{"compound": "AlH⁻ + NH2 channel of dissociative attachment to AlH(NH2) in the gas phase", "method": "B2GP-PLYP-D3(BJ)//ωB97X-D3(BJ)", "remark": "not checked against measurements", "0 K thermochemical threshold energy [eV]": 2.99}
{"compound": "gas-phase DI channel e⁻ + WCl6 → 2e⁻ + WCl5⁺ + Cl", "method": "B2GP-PLYP-D3(BJ)//ωB97X-D3(BJ)", "remark": "not checked against measurements", "0 K thermochemical threshold energy [eV]": 10.71}
{"compound": "dissociative electron capture by gaseous H2Se to give SeH + H⁻", "method": "CCSD(T)//ωB97X-D3(BJ)", "remark": "not checked against measurements", "0 K thermochemical threshold energy [eV]": 2.57}
{"compound": "gas-phase dipolar dissociation e⁻ + C2N2 → CN⁺ + CN⁻ + e⁻", "system": "parent molecule: cyanogen", "method": "PBE0-D3(BJ)//ωB97X-D3(BJ)", "remark": "not checked against measurements", "0 K thermochemical threshold energy [eV]": 16.26}
{"compound": "gas-phase dissociative electron attachment e⁻ + TeHMe → TeH + CH3⁻", "method": "r2SCAN-D4//ωB97X-D3(BJ)", "remark": "not checked against measurements", "0 K thermochemical threshold energy [eV]": 2.16}
{"compound": "Ru(O)H2⁺ (rearranged) + O + 2e⁻ channel in the electron ionization of gas-phase RuO2H2", "method": "B2GP-PLYP-D3(BJ)//ωB97X-D3(BJ)", "remark": "not checked against measurements", "0 K thermochemical threshold energy [eV]": 14.11}
{"compound": "dissociative electron capture by gaseous GeFBr to give GeF + Br⁻", "method": "PBE0-D3(BJ)//ωB97X-D3(BJ)", "remark": "not checked against measurements", "0 K thermochemical threshold energy [eV]": 0.37}
{"compound": "gas-phase dissociative electron attachment e⁻ + P(OEt) → P⁻ + OEt", "method": "ωB97M-V//ωB97X-D3(BJ)", "remark": "not checked against measurements; a structure keeps a stray imaginary mode", "0 K thermochemical threshold energy [eV]": 2.52}
{"compound": "the gas-phase dissociative electron attachment e⁻ + Sn(SiH3)2 → Sn(SiH3)⁻ + SiH3", "method": "CCSD(T)//ωB97X-D3(BJ)", "remark": "not checked against measurements", "0 K thermochemical threshold energy [eV]": 0.61}
{"compound": "the gas-phase dissociative electron attachment e⁻ + RhBr → Rh + Br⁻", "method": "r2SCAN-D4//ωB97X-D3(BJ)", "remark": "not checked against measurements; a ground state's spin is unsure; an atom's spin-orbit lowering may be too small", "0 K thermochemical threshold energy [eV]": -0.18}
{"compound": "the gas-phase dissociative electron attachment e⁻ + Ti(OMe)2 → Ti(OMe) + OCH3⁻", "method": "ωB97M-V//ωB97X-D3(BJ)", "remark": "not checked against measurements; a ground state's spin is unsure", "0 K thermochemical threshold energy [eV]": 3.41}
{"compound": "F⁺ fragment ion production via e⁻ + BFBr2 → BBr2 + F⁺ + 2e⁻ in the gas phase", "method": "CCSD(T)//ωB97X-D3(BJ)", "remark": "not checked against measurements", "0 K thermochemical threshold energy [eV]": 24.33}
{"compound": "the gas-phase dissociative electron attachment e⁻ + SnOF2 → SnOF⁻ + F", "method": "B2GP-PLYP-D3(BJ)//ωB97X-D3(BJ)", "remark": "not checked against measurements", "0 K thermochemical threshold energy [eV]": 0.53}
{"compound": "the gas-phase dissociative ionization e⁻ + TiHCl → TiH⁺ + Cl + 2 e⁻", "method": "B2GP-PLYP-D3(BJ)//ωB97X-D3(BJ)", "remark": "not checked against measurements", "0 K thermochemical threshold energy [eV]": 11.45}
{"compound": "gas-phase dissociative ionization e⁻ + GaF3(NHMe2) → GaF3 + HNMe2⁺ + 2 e⁻", "method": "r2SCAN-D4//ωB97X-D3(BJ)", "remark": "not checked against measurements", "0 K thermochemical threshold energy [eV]": 9.81}
{"compound": "the gas-phase dissociative electron attachment e⁻ + WSF4 → WSF3⁻ + F", "method": "B2GP-PLYP-D3(BJ)//ωB97X-D3(BJ)", "remark": "not checked against measurements", "0 K thermochemical threshold energy [eV]": 3.23}
{"compound": "electron-impact ion-pair formation from gas-phase GeBrI2 giving GeBrI⁺ and I⁻", "method": "CCSD(T)//ωB97X-D3(BJ)", "remark": "not checked against measurements", "0 K thermochemical threshold energy [eV]": 7.22}
{"compound": "the gas-phase ion-pair formation e⁻ + AlCl2(hfac) → AlCl2⁺ + hfac⁻ + e⁻", "system": "hfac: hexafluoroacetylacetonato", "method": "ωB97M-V//ωB97X-D3(BJ)", "remark": "not checked against measurements", "0 K thermochemical threshold energy [eV]": 9.68}
{"compound": "dissociative electron attachment to gas-phase Cu(PF3) giving Cu⁻ + PF3", "method": "PBE0-D3(BJ)//ωB97X-D3(BJ)", "remark": "not checked against measurements", "0 K thermochemical threshold energy [eV]": -0.76}
{"compound": "the gas-phase dissociative ionization e⁻ + FSO3H → SO2(OH)⁺ + F + 2 e⁻", "system": "parent molecule: fluorosulfonic acid", "method": "r2SCAN-D4//ωB97X-D3(BJ)", "remark": "not checked against measurements", "0 K thermochemical threshold energy [eV]": 14.02}
{"compound": "the gas-phase dissociative electron attachment e⁻ + SiF2(OSiH3) → SiF2 + SiH3O⁻", "method": "r2SCAN-D4//ωB97X-D3(BJ)", "remark": "not checked against measurements", "0 K thermochemical threshold energy [eV]": 0.69}
{"compound": "gas-phase dissociative ionization e⁻ + HfCp(OMe)2 → HfCp(OMe) + OCH3⁺ (rearranged) + 2 e⁻", "method": "B2GP-PLYP-D3(BJ)//ωB97X-D3(BJ)", "remark": "not checked against measurements", "0 K thermochemical threshold energy [eV]": 12.31}
{"compound": "F⁺ fragment ion production via e⁻ + BF(OH)2 → B(OH)2 + F⁺ + 2e⁻ in the gas phase", "method": "r2SCAN-D4//ωB97X-D3(BJ)", "remark": "not checked against measurements", "0 K thermochemical threshold energy [eV]": 24.57}
{"compound": "gas-phase dissociative ionization e⁻ + RuCp(allyl) → RuCp + allyl⁺ + 2 e⁻", "method": "B2GP-PLYP-D3(BJ)//ωB97X-D3(BJ)", "remark": "not checked against measurements", "0 K thermochemical threshold energy [eV]": 12.07}
{"compound": "dissociative electron capture by gaseous LaCl2(NCO) to give LaCl(NCO) + Cl⁻", "method": "PBE0-D3(BJ)//ωB97X-D3(BJ)", "remark": "not checked against measurements", "0 K thermochemical threshold energy [eV]": 1.73}
{"compound": "gas-phase dissociative ionization e⁻ + SbCl2(SMe) → SbCl(SMe)⁺ + Cl + 2 e⁻", "method": "B2GP-PLYP-D3(BJ)//ωB97X-D3(BJ)", "remark": "not checked against measurements", "0 K thermochemical threshold energy [eV]": 10.75}
{"compound": "the gas-phase dissociative ionization e⁻ + GeH(CF3) → GeH + CF3⁺ + 2 e⁻", "method": "ωB97M-V//ωB97X-D3(BJ)", "remark": "not checked against measurements", "0 K thermochemical threshold energy [eV]": 11.65}
{"compound": "electron-impact ion-pair formation from gas-phase NbOCl giving NbCl⁺ and O⁻", "method": "r2SCAN-D4//ωB97X-D3(BJ)", "remark": "not checked against measurements", "0 K thermochemical threshold energy [eV]": 13.35}
{"compound": "gas-phase ion-pair formation e⁻ + NiCp(OH) → NiCp⁺ + OH⁻ + e⁻", "method": "ωB97M-V//ωB97X-D3(BJ)", "remark": "not checked against measurements", "0 K thermochemical threshold energy [eV]": 9.16}
{"compound": "gas-phase dissociative electron attachment e⁻ + Y(tBu)Cl2 → YCl2⁻ + tBu", "method": "ωB97M-V//ωB97X-D3(BJ)", "remark": "not checked against measurements", "0 K thermochemical threshold energy [eV]": 0.96}
{"compound": "the gas-phase ion-pair formation e⁻ + OsS2 → OsS⁺ + S⁻ + e⁻", "method": "PBE0-D3(BJ)//ωB97X-D3(BJ)", "remark": "not checked against measurements; a ground state's spin is unsure", "0 K thermochemical threshold energy [eV]": 11.05}
{"compound": "gas-phase ion-pair formation e⁻ + Ag(MeCp) → Ag⁺ + MeCp⁻ + e⁻", "method": "r2SCAN-D4//ωB97X-D3(BJ)", "remark": "not checked against measurements", "0 K thermochemical threshold energy [eV]": 7.66}